Q: What does ωB97M-V/SMD//B3LYP-D4 give for the aqueous cleavage of the Si-O bond of Si(OSiH3)(OH)2-OSiH3 (a cluster model of SiO2) by OH⁻ (3 further explicit waters, etchant at 1 mol/L, associative path) (remark: this method missed its lab check)?
A: The gas-phase electronic energy component of the Gibbs free energy of activation at 25 °C is 36.5 kJ mol⁻¹, the continuum solvation term of the activation Gibbs energy ΔG‡ at 25 °C is 12.4 kJ mol⁻¹, the ZPE part of the Gibbs barrier (25 °C) is -1.4 kJ mol⁻¹, the thermal enthalpy component of the free energy barrier at 25 °C is -3.7 kJ mol⁻¹ and the entropic barrier −TΔS‡ at 25 °C is 9.9 kJ mol⁻¹.

Q: What does ωB97M-V/SMD//B3LYP-D4 give for the aqueous oxidation of the Si-Si bond of SiH-Si across the dimer of a nine-atom cage cut from Si(100) and capped with H (a cluster model of silicon) by peracetic acid (one-step oxidation, [etchant] = 1 M, 3 extra explicit H2O) (remark: this method missed its lab check)?
A: The gas-phase electronic energy component of the Gibbs free energy of activation at 25 °C is 102.5 kJ mol⁻¹, the continuum solvation term of the activation Gibbs energy ΔG‡ at 25 °C is -45.6 kJ mol⁻¹, the ZPE part of the Gibbs barrier (25 °C) is -2.7 kJ mol⁻¹, the thermal enthalpy component of the free energy barrier at 25 °C is 0.1 kJ mol⁻¹ and the entropic barrier −TΔS‡ at 25 °C is 56.7 kJ mol⁻¹.

Q: What does ωB97M-V/SMD//B3LYP-D4 give for the aqueous cleavage of the Si-O bond of SiF3-OSO2OH (a cluster model of SiO2 in sulfuric acid) by water (helped by H3PO4) (associative pathway, 3 additional explicit waters, etchant concentration 1 mol/L) (remark: this method missed its lab check; a lower path may exist)?
A: The gas-phase electronic energy component of the Gibbs free energy of activation at 25 °C is 43.7 kJ mol⁻¹, the continuum solvation term of the activation Gibbs energy ΔG‡ at 25 °C is -4.1 kJ mol⁻¹, the ZPE part of the Gibbs barrier (25 °C) is -5.7 kJ mol⁻¹, the thermal enthalpy component of the free energy barrier at 25 °C is 2.7 kJ mol⁻¹ and the entropic barrier −TΔS‡ at 25 °C is -6.7 kJ mol⁻¹.

Q: What does ωB97M-V/SMD//B3LYP-D4 give for the aqueous cleavage of the Ge-Si bond of GeHF2-SiH3 (a cluster model of SiGe) by water (3 further explicit waters, in pure water, associative path) (remark: this method missed its lab check; ωB97M-V's barriers for Ge and SiGe are far above those from measured etch rates)?
A: The gas-phase electronic energy component of the Gibbs free energy of activation at 25 °C is 141.0 kJ mol⁻¹, the continuum solvation term of the activation Gibbs energy ΔG‡ at 25 °C is -11.3 kJ mol⁻¹, the ZPE part of the Gibbs barrier (25 °C) is -5.0 kJ mol⁻¹, the thermal enthalpy component of the free energy barrier at 25 °C is 0.0 kJ mol⁻¹ and the entropic barrier −TΔS‡ at 25 °C is 41.0 kJ mol⁻¹.

Q: What does ωB97M-V/SMD//B3LYP-D4 give for As-doped oxide etching by HF(aq) (cluster Si(OH)₃-OAs(OH)₂, Si-O bond broken) (associative pathway, 3 additional explicit waters, etchant concentration 1 mol/L) (remark: this method missed its lab check)?
A: The gas-phase electronic energy component of the Gibbs free energy of activation at 25 °C is -31.9 kJ mol⁻¹, the continuum solvation term of the activation Gibbs energy ΔG‡ at 25 °C is 20.3 kJ mol⁻¹, the ZPE part of the Gibbs barrier (25 °C) is 7.4 kJ mol⁻¹, the thermal enthalpy component of the free energy barrier at 25 °C is -1.0 kJ mol⁻¹ and the entropic barrier −TΔS‡ at 25 °C is 53.8 kJ mol⁻¹.

Task: estimate the ωB97M-V/SMD//B3LYP-D4 result for the aqueous cleavage of the Mo-O bond of MoO2(OH)-OMoO2OH (a cluster model of MoO3) by H2PO4⁻ (3 further explicit waters, etchant at 1 mol/L, a path on which the metal first binds the new group) (remark: this method missed its lab check; the vibrations don't confirm a saddle; the metal has fewer neighbors than in many solids, so may react far more easily than its film; the metal may hold too few waters; ωB97M-V's barriers on metals are below measured ones; forms with a further bridge, which can be much lower, were left out).
Answer: gas-phase electronic energy component of the Gibbs free energy of activation at 25 °C 61.5 kJ mol⁻¹, continuum solvation term of the activation Gibbs energy ΔG‡ at 25 °C -15.4 kJ mol⁻¹, ZPE part of the Gibbs barrier (25 °C) -11.4 kJ mol⁻¹, thermal enthalpy component of the free energy barrier at 25 °C -0.6 kJ mol⁻¹ and entropic barrier −TΔS‡ at 25 °C 0.8 kJ mol⁻¹

Task: estimate the ωB97M-V/SMD//B3LYP-D4 result for the aqueous cleavage of the Si-O bond of Si(OH)3-OGe(OH)3 (a cluster model of SiGe's oxide) by HF2⁻ (3 further explicit waters, etchant at 1 mol/L, associative path) (remark: this method missed its lab check).
Answer: gas-phase electronic energy component of the Gibbs free energy of activation at 25 °C -149.8 kJ mol⁻¹, continuum solvation term of the activation Gibbs energy ΔG‡ at 25 °C 106.6 kJ mol⁻¹, ZPE part of the Gibbs barrier (25 °C) 19.3 kJ mol⁻¹, thermal enthalpy component of the free energy barrier at 25 °C -8.2 kJ mol⁻¹ and entropic barrier −TΔS‡ at 25 °C 74.7 kJ mol⁻¹

Q: What does ωB97M-V/SMD//B3LYP-D4 give for aqueous Si-H bond oxidation with AcOOH as the oxidant in the Si(GeH₃)(SiH₃)₂-H cluster used to model SiGe (one-step oxidation, [etchant] = 1 M, 3 extra explicit H2O) (remark: this method missed its lab check; B3LYP-D4 and ωB97M-V disagree, so the saddle may be misplaced; probably too high, as this functional overestimates saddles with a long O-O bond)?
A: The gas-phase electronic energy component of the Gibbs free energy of activation at 25 °C is 116.2 kJ mol⁻¹, the continuum solvation term of the activation Gibbs energy ΔG‡ at 25 °C is -20.6 kJ mol⁻¹, the ZPE part of the Gibbs barrier (25 °C) is -3.7 kJ mol⁻¹, the thermal enthalpy component of the free energy barrier at 25 °C is 2.2 kJ mol⁻¹ and the entropic barrier −TΔS‡ at 25 °C is 49.9 kJ mol⁻¹.

Q: What does ωB97M-V/SMD//B3LYP-D4 give for the aqueous cleavage of the Si-O bond of Si(OH)3-OAs(OH)2 (a cluster model of arsenic-doped oxide) by HF with H3O⁺ (3 further explicit waters, etchant at 1 mol/L, its parts already together, associative path) (remark: this method missed its lab check)?
A: The gas-phase electronic energy component of the Gibbs free energy of activation at 25 °C is -74.6 kJ mol⁻¹, the continuum solvation term of the activation Gibbs energy ΔG‡ at 25 °C is 63.0 kJ mol⁻¹, the ZPE part of the Gibbs barrier (25 °C) is 7.6 kJ mol⁻¹, the thermal enthalpy component of the free energy barrier at 25 °C is 0.9 kJ mol⁻¹ and the entropic barrier −TΔS‡ at 25 °C is 53.8 kJ mol⁻¹.

Task: estimate the ωB97M-V/SMD//B3LYP-D4 result for Si-H bond breaking by aqueous HF₂⁻ etchant on silicon (SiH₂(SiH₃)-H cluster model) (associative pathway, 3 additional explicit waters, etchant concentration 1 mol/L) (remark: this method missed its lab check).
Answer: gas-phase electronic energy component of the Gibbs free energy of activation at 25 °C -23.8 kJ mol⁻¹, continuum solvation term of the activation Gibbs energy ΔG‡ at 25 °C 48.7 kJ mol⁻¹, ZPE part of the Gibbs barrier (25 °C) 1.3 kJ mol⁻¹, thermal enthalpy component of the free energy barrier at 25 °C 1.6 kJ mol⁻¹ and entropic barrier −TΔS‡ at 25 °C 44.6 kJ mol⁻¹

Task: estimate the ωB97M-V/SMD//B3LYP-D4 result for the aqueous-phase hydrolysis of the In-O linkage by H₃O⁺ in the InF₂(H₂O)-OIn(OH)₂(H₂O) cluster representing In₂O₃ (3 additional explicit water molecules, 1 M etchant, hydrolysis) (remark: this method missed its lab check; the metal has fewer neighbors than in many solids, so may react far more easily than its film; the metal may hold too few waters; ωB97M-V's barriers on metals are below measured ones; forms with a further bridge, which can be much lower, were left out).
Answer: gas-phase electronic energy component of the Gibbs free energy of activation at 25 °C 73.7 kJ mol⁻¹, continuum solvation term of the activation Gibbs energy ΔG‡ at 25 °C -22.6 kJ mol⁻¹, ZPE part of the Gibbs barrier (25 °C) -1.1 kJ mol⁻¹, thermal enthalpy component of the free energy barrier at 25 °C -3.9 kJ mol⁻¹ and entropic barrier −TΔS‡ at 25 °C 7.2 kJ mol⁻¹

Q: What does ωB97M-V/SMD//B3LYP-D4 give for the aqueous cleavage of the Ge-N bond of Ge(OH)3-NHGeH3 (a cluster model of germanium oxynitride) by OH⁻ (associative pathway, 3 additional explicit waters, etchant concentration 1 mol/L) (remark: this method missed its lab check)?
A: The gas-phase electronic energy component of the Gibbs free energy of activation at 25 °C is -111.3 kJ mol⁻¹, the continuum solvation term of the activation Gibbs energy ΔG‡ at 25 °C is 69.9 kJ mol⁻¹, the ZPE part of the Gibbs barrier (25 °C) is 11.9 kJ mol⁻¹, the thermal enthalpy component of the free energy barrier at 25 °C is -6.4 kJ mol⁻¹ and the entropic barrier −TΔS‡ at 25 °C is 67.9 kJ mol⁻¹.

Q: What does ωB97M-V/SMD//B3LYP-D4 give for the aqueous oxidation of the Si-H bond of Si(BH3⁻)(SiH3)(OH)-H (a cluster model of silicon with boron) by HO2⁻ (microsolvated by 3 additional H2O, c(etchant) = 1 mol/L, oxidation in multiple steps) (remark: this method missed its lab check; continuum solvation is poor at so high a charge)?
A: The gas-phase electronic energy component of the Gibbs free energy of activation at 25 °C is 228.7 kJ mol⁻¹, the continuum solvation term of the activation Gibbs energy ΔG‡ at 25 °C is -194.0 kJ mol⁻¹, the ZPE part of the Gibbs barrier (25 °C) is 4.7 kJ mol⁻¹, the thermal enthalpy component of the free energy barrier at 25 °C is -1.0 kJ mol⁻¹ and the entropic barrier −TΔS‡ at 25 °C is 53.8 kJ mol⁻¹.

Q: What does ωB97M-V/SMD//B3LYP-D4 give for the reaction GeH₂F-GeH₃ + OH⁻ (Ge-Ge cleavage, aqueous, Ge cluster model) (associative pathway, 3 additional explicit waters, etchant concentration 1 mol/L) (remark: this method missed its lab check; ωB97M-V's barriers for Ge and SiGe are far above those from measured etch rates)?
A: The gas-phase electronic energy component of the Gibbs free energy of activation at 25 °C is 81.3 kJ mol⁻¹, the continuum solvation term of the activation Gibbs energy ΔG‡ at 25 °C is 26.9 kJ mol⁻¹, the ZPE part of the Gibbs barrier (25 °C) is -20.2 kJ mol⁻¹, the thermal enthalpy component of the free energy barrier at 25 °C is 0.5 kJ mol⁻¹ and the entropic barrier −TΔS‡ at 25 °C is -5.4 kJ mol⁻¹.

Q: What does ωB97M-V/SMD//B3LYP-D4 give for the aqueous cleavage of the Si-O bond of Si(OH)3-OAs(OH)2 (a cluster model of arsenic-doped oxide) by water (helped by H3PO4) (associative pathway, 3 additional explicit waters, etchant concentration 1 mol/L) (remark: this method missed its lab check)?
A: The gas-phase electronic energy component of the Gibbs free energy of activation at 25 °C is -65.8 kJ mol⁻¹, the continuum solvation term of the activation Gibbs energy ΔG‡ at 25 °C is 66.6 kJ mol⁻¹, the ZPE part of the Gibbs barrier (25 °C) is 10.1 kJ mol⁻¹, the thermal enthalpy component of the free energy barrier at 25 °C is -5.4 kJ mol⁻¹ and the entropic barrier −TΔS‡ at 25 °C is 68.2 kJ mol⁻¹.

Q: What does ωB97M-V/SMD//B3LYP-D4 give for the aqueous H₂O₂ etch step on an oxidized Ta nitride surface (cluster TaO(OH)₂-NHTaO(OH)₂, Ta-N bond broken, O-O bond kept) (extra explicit waters: 3, etchant: 1 M, path: new group binds to the metal first) (remark: this method missed its lab check; rough, as its top isn't a saddle; the metal has fewer neighbors than in many solids, so may react far more easily than its film; the metal may hold too few waters; ωB97M-V's barriers on metals are below measured ones; forms with a further bridge, which can be much lower, were left out)?
A: The gas-phase electronic energy component of the Gibbs free energy of activation at 25 °C is 10.3 kJ mol⁻¹, the continuum solvation term of the activation Gibbs energy ΔG‡ at 25 °C is 28.6 kJ mol⁻¹, the ZPE part of the Gibbs barrier (25 °C) is -7.9 kJ mol⁻¹, the thermal enthalpy component of the free energy barrier at 25 °C is -0.7 kJ mol⁻¹ and the entropic barrier −TΔS‡ at 25 °C is 1.0 kJ mol⁻¹.

Task: estimate the ωB97M-V/SMD//B3LYP-D4 result for the aqueous cleavage of the Ge-N bond of Ge(OH)3-NHGeH3 (a cluster model of germanium oxynitride) by HF2⁻ (associative pathway, 3 additional explicit waters, etchant concentration 1 mol/L) (remark: this method missed its lab check).
Answer: gas-phase electronic energy component of the Gibbs free energy of activation at 25 °C 10.1 kJ mol⁻¹, continuum solvation term of the activation Gibbs energy ΔG‡ at 25 °C 29.8 kJ mol⁻¹, ZPE part of the Gibbs barrier (25 °C) -5.8 kJ mol⁻¹, thermal enthalpy component of the free energy barrier at 25 °C 0.7 kJ mol⁻¹ and entropic barrier −TΔS‡ at 25 °C -2.9 kJ mol⁻¹

Task: estimate the ωB97M-V/SMD//B3LYP-D4 result for the aqueous cleavage of the Si-O bond of Si(OH)2-O in the ring Si(OH)2O(SiH2O) (a cluster model of strained SiO2) by water (3 further explicit waters, in pure water, associative path) (remark: this method missed its lab check).
Answer: gas-phase electronic energy component of the Gibbs free energy of activation at 25 °C -14.2 kJ mol⁻¹, continuum solvation term of the activation Gibbs energy ΔG‡ at 25 °C -15.6 kJ mol⁻¹, ZPE part of the Gibbs barrier (25 °C) 12.3 kJ mol⁻¹, thermal enthalpy component of the free energy barrier at 25 °C -5.2 kJ mol⁻¹ and entropic barrier −TΔS‡ at 25 °C 54.0 kJ mol⁻¹

Task: estimate the ωB97M-V/SMD//B3LYP-D4 result for aqueous-phase scission of the silicon–oxygen bond in Si(OH)F₂-OSiH₃ (a molecular model for SiO₂) by the NH₂O⁻ ion (associative pathway, 3 additional explicit waters, etchant concentration 1 mol/L) (remark: this method missed its lab check).
Answer: gas-phase electronic energy component of the Gibbs free energy of activation at 25 °C 118.9 kJ mol⁻¹, continuum solvation term of the activation Gibbs energy ΔG‡ at 25 °C -40.4 kJ mol⁻¹, ZPE part of the Gibbs barrier (25 °C) -6.7 kJ mol⁻¹, thermal enthalpy component of the free energy barrier at 25 °C -1.8 kJ mol⁻¹ and entropic barrier −TΔS‡ at 25 °C 4.2 kJ mol⁻¹

Q: What does ωB97M-V/SMD//B3LYP-D4 give for the aqueous oxidation of the Si-P bond of SiH2(OH)-PH2 (a cluster model of phosphorus-doped silicon) by peracetic acid (microsolvated by 3 additional H2O, c(etchant) = 1 mol/L, oxidation in multiple steps) (remark: this method missed its lab check; B3LYP-D4 and ωB97M-V disagree, so the saddle may be misplaced)?
A: The gas-phase electronic energy component of the Gibbs free energy of activation at 25 °C is 32.5 kJ mol⁻¹, the continuum solvation term of the activation Gibbs energy ΔG‡ at 25 °C is 11.5 kJ mol⁻¹, the ZPE part of the Gibbs barrier (25 °C) is 1.3 kJ mol⁻¹, the thermal enthalpy component of the free energy barrier at 25 °C is 1.3 kJ mol⁻¹ and the entropic barrier −TΔS‡ at 25 °C is 46.9 kJ mol⁻¹.

Q: What does ωB97M-V/SMD//B3LYP-D4 give for the H₃PO₄-promoted aqueous-phase hydrolysis of the B-O linkage in the B(OH)₂-OB(OH)₂ cluster representing B₂O₃ (associative pathway, 3 additional explicit waters, etchant concentration 1 mol/L) (remark: this method missed its lab check)?
A: The gas-phase electronic energy component of the Gibbs free energy of activation at 25 °C is -46.0 kJ mol⁻¹, the continuum solvation term of the activation Gibbs energy ΔG‡ at 25 °C is 43.2 kJ mol⁻¹, the ZPE part of the Gibbs barrier (25 °C) is -9.2 kJ mol⁻¹, the thermal enthalpy component of the free energy barrier at 25 °C is -2.2 kJ mol⁻¹ and the entropic barrier −TΔS‡ at 25 °C is 58.2 kJ mol⁻¹.

Task: estimate the ωB97M-V/SMD//B3LYP-D4 result for Si–O hydrolysis assisted by H₃PO₄(aq) in borosilicate glass modeled as the SiF₃–OB(OH)₂ cluster (associative pathway, 3 additional explicit waters, etchant concentration 1 mol/L) (remark: this method missed its lab check).
Answer: gas-phase electronic energy component of the Gibbs free energy of activation at 25 °C -36.8 kJ mol⁻¹, continuum solvation term of the activation Gibbs energy ΔG‡ at 25 °C 5.7 kJ mol⁻¹, ZPE part of the Gibbs barrier (25 °C) 13.2 kJ mol⁻¹, thermal enthalpy component of the free energy barrier at 25 °C -4.7 kJ mol⁻¹ and entropic barrier −TΔS‡ at 25 °C 65.7 kJ mol⁻¹

Task: estimate the ωB97M-V/SMD//B3LYP-D4 result for aqueous-phase scission of the indium–oxygen bond in In(OH)₂(H₂O)-OIn(OH)₂(H₂O) (a molecular model for In₂O₃) by the H₂PO₄⁻ ion (extra explicit waters: 3, etchant: 1 M, path: new group binds to the metal first) (remark: this method missed its lab check; the metal has fewer neighbors than in many solids, so may react far more easily than its film; the metal may hold too few waters; ωB97M-V's barriers on metals are below measured ones; forms with a further bridge, which can be much lower, were left out).
Answer: gas-phase electronic energy component of the Gibbs free energy of activation at 25 °C 135.2 kJ mol⁻¹, continuum solvation term of the activation Gibbs energy ΔG‡ at 25 °C -90.8 kJ mol⁻¹, ZPE part of the Gibbs barrier (25 °C) -0.3 kJ mol⁻¹, thermal enthalpy component of the free energy barrier at 25 °C -2.8 kJ mol⁻¹ and entropic barrier −TΔS‡ at 25 °C 5.4 kJ mol⁻¹

Task: estimate the ωB97M-V/SMD//B3LYP-D4 result for the oxidative attack of peracetic acid on the Ge–Si bond of GeHF₂–SiH₃ (a cluster mimicking SiGe) in aqueous medium (microsolvated by 3 additional H2O, c(etchant) = 1 mol/L, oxidation in multiple steps) (remark: this method missed its lab check; ωB97M-V's barriers for Ge and SiGe are far above those from measured etch rates).
Answer: gas-phase electronic energy component of the Gibbs free energy of activation at 25 °C 87.3 kJ mol⁻¹, continuum solvation term of the activation Gibbs energy ΔG‡ at 25 °C -65.9 kJ mol⁻¹, ZPE part of the Gibbs barrier (25 °C) 3.2 kJ mol⁻¹, thermal enthalpy component of the free energy barrier at 25 °C -1.9 kJ mol⁻¹ and entropic barrier −TΔS‡ at 25 °C 56.3 kJ mol⁻¹

Q: What does ωB97M-V/SMD//B3LYP-D4 give for Ge-H cleavage in Ge(GeH₃)F₂-H by F⁻ (Ge cluster model, aqueous) (associative pathway, 3 additional explicit waters, etchant concentration 1 mol/L) (remark: this method missed its lab check; ωB97M-V's barriers for Ge and SiGe are far above those from measured etch rates)?
A: The gas-phase electronic energy component of the Gibbs free energy of activation at 25 °C is 71.6 kJ mol⁻¹, the continuum solvation term of the activation Gibbs energy ΔG‡ at 25 °C is 7.0 kJ mol⁻¹, the ZPE part of the Gibbs barrier (25 °C) is -0.7 kJ mol⁻¹, the thermal enthalpy component of the free energy barrier at 25 °C is -6.2 kJ mol⁻¹ and the entropic barrier −TΔS‡ at 25 °C is 70.8 kJ mol⁻¹.

Q: What does ωB97M-V/SMD//B3LYP-D4 give for the Si–Ge oxidation reaction between HO₂⁻ and the Si(GeH₃)₃–GeH₃ molecular cluster model of SiGe in aqueous solution (microsolvated by 3 additional H2O, c(etchant) = 1 mol/L, oxidation in multiple steps) (remark: this method missed its lab check; ωB97M-V's barriers for Ge and SiGe are far above those from measured etch rates)?
A: The gas-phase electronic energy component of the Gibbs free energy of activation at 25 °C is -65.4 kJ mol⁻¹, the continuum solvation term of the activation Gibbs energy ΔG‡ at 25 °C is 87.2 kJ mol⁻¹, the ZPE part of the Gibbs barrier (25 °C) is -1.4 kJ mol⁻¹, the thermal enthalpy component of the free energy barrier at 25 °C is 4.6 kJ mol⁻¹ and the entropic barrier −TΔS‡ at 25 °C is 46.1 kJ mol⁻¹.

Task: estimate the ωB97M-V/SMD//B3LYP-D4 result for Si-O cleavage by aqueous HF/H₃PO₄ in a SiF₃-OSiH₃ cluster representing SiO₂ (associative reaction path, 1 M etchant as a preformed complex, 3 added explicit waters) (remark: this method missed its lab check).
Answer: gas-phase electronic energy component of the Gibbs free energy of activation at 25 °C -33.5 kJ mol⁻¹, continuum solvation term of the activation Gibbs energy ΔG‡ at 25 °C 22.3 kJ mol⁻¹, ZPE part of the Gibbs barrier (25 °C) -4.2 kJ mol⁻¹, thermal enthalpy component of the free energy barrier at 25 °C 1.4 kJ mol⁻¹ and entropic barrier −TΔS‡ at 25 °C 51.3 kJ mol⁻¹

Q: What does ωB97M-V/SMD//B3LYP-D4 give for the aqueous cleavage of the Si-O bond of Si(OH)2F-OSi(OH)3 (a cluster model of SiO2) by NH2OH (by its O) (3 further explicit waters, etchant at 1 mol/L, associative path) (remark: this method missed its lab check)?
A: The gas-phase electronic energy component of the Gibbs free energy of activation at 25 °C is -7.9 kJ mol⁻¹, the continuum solvation term of the activation Gibbs energy ΔG‡ at 25 °C is 5.7 kJ mol⁻¹, the ZPE part of the Gibbs barrier (25 °C) is 11.5 kJ mol⁻¹, the thermal enthalpy component of the free energy barrier at 25 °C is -4.5 kJ mol⁻¹ and the entropic barrier −TΔS‡ at 25 °C is 65.5 kJ mol⁻¹.

Q: What does ωB97M-V/SMD//B3LYP-D4 give for the aqueous oxidation of the Ge-Ge bond of GeHF2-GeH3 (a cluster model of germanium) by H2O2 (3 further explicit waters, etchant at 1 mol/L, multistep oxidation) (remark: this method missed its lab check; ωB97M-V's barriers for Ge and SiGe are far above those from measured etch rates)?
A: The gas-phase electronic energy component of the Gibbs free energy of activation at 25 °C is 3.9 kJ mol⁻¹, the continuum solvation term of the activation Gibbs energy ΔG‡ at 25 °C is 55.5 kJ mol⁻¹, the ZPE part of the Gibbs barrier (25 °C) is 3.2 kJ mol⁻¹, the thermal enthalpy component of the free energy barrier at 25 °C is -1.7 kJ mol⁻¹ and the entropic barrier −TΔS‡ at 25 °C is 57.0 kJ mol⁻¹.

Task: estimate the ωB97M-V/SMD//B3LYP-D4 result for Si–O bond cleavage in the titanium silicate cluster model Si(OH)₃–OTi(OH)₃ by F⁻ in aqueous solution (associative pathway, 3 additional explicit waters, etchant concentration 1 mol/L) (remark: this method missed its lab check; the metal has fewer neighbors than in many solids, so may react far more easily than its film; the metal may hold too few waters; forms with a further bridge, which can be much lower, were left out).
Answer: gas-phase electronic energy component of the Gibbs free energy of activation at 25 °C 70.3 kJ mol⁻¹, continuum solvation term of the activation Gibbs energy ΔG‡ at 25 °C -32.5 kJ mol⁻¹, ZPE part of the Gibbs barrier (25 °C) 1.3 kJ mol⁻¹, thermal enthalpy component of the free energy barrier at 25 °C -0.6 kJ mol⁻¹ and entropic barrier −TΔS‡ at 25 °C 2.5 kJ mol⁻¹

Q: What does ωB97M-V/SMD//B3LYP-D4 give for the aqueous oxidation of the Ge-H bond of GeH(GeH3)2-H (a cluster model of germanium) by HO2⁻ (2 further explicit waters, etchant at 1 mol/L, one-step oxidation) (remark: this method missed its lab check; B3LYP-D4 and ωB97M-V disagree, so the saddle may be misplaced; probably too high, as this functional overestimates saddles with a long O-O bond; ωB97M-V's barriers for Ge and SiGe are far above those from measured etch rates)?
A: The gas-phase electronic energy component of the Gibbs free energy of activation at 25 °C is 56.7 kJ mol⁻¹, the continuum solvation term of the activation Gibbs energy ΔG‡ at 25 °C is 35.7 kJ mol⁻¹, the ZPE part of the Gibbs barrier (25 °C) is -2.1 kJ mol⁻¹, the thermal enthalpy component of the free energy barrier at 25 °C is 0.8 kJ mol⁻¹ and the entropic barrier −TΔS‡ at 25 °C is 49.7 kJ mol⁻¹.

Q: What does ωB97M-V/SMD//B3LYP-D4 give for the aqueous oxidation of the Si-Si bond of SiH2(SiH3)-SiH3 (a cluster model of silicon) by H2O2 with NH3 (3 further explicit waters, etchant at 1 mol/L, its parts already together, multistep oxidation) (remark: this method missed its lab check)?
A: The gas-phase electronic energy component of the Gibbs free energy of activation at 25 °C is 41.4 kJ mol⁻¹, the continuum solvation term of the activation Gibbs energy ΔG‡ at 25 °C is -14.0 kJ mol⁻¹, the ZPE part of the Gibbs barrier (25 °C) is 5.6 kJ mol⁻¹, the thermal enthalpy component of the free energy barrier at 25 °C is 0.7 kJ mol⁻¹ and the entropic barrier −TΔS‡ at 25 °C is 52.4 kJ mol⁻¹.